At the r2SCAN+rVV10 level, IrCo3Ti4As4 (space group P-43m, #215) (remark: doubtful: it includes the strain energy of another functional's geometry) shows a TiIrAs–TiCoAs mixing energy (F-43m endmembers as reference) of 22.96 meV atom⁻¹.